Compound; Symmetry; System; Functional; Theoretical smallest direct gap [eV]
MgSnS2; P4/nmm; at 6 GPa; HSE06@PBE; 1.754
rock-salt MgS; No. 225; -; HSE06@PBE; 4.879